DFT results

We ran DFT (PBEsol) on a neutral Al-on-vanadium antisite (Al_V) in AlC3Ti5V (R3m, rhombohedral) (simulation box of 40 atoms) and found that its average outward displacement of the defect's nearest neighbors is 0.007 Å and its maximum host-atom displacement is 0.245 Å.